[AM05] InLa7 in Fm-3m, +3% axial strain in the [110] direction: volume = 33 Å³/atom
[LDA] ordered Al0.5In0.5Sb in P-4m2: energy of mixing from InSb and AlSb in the F-43m structure = 7.141 meV/atom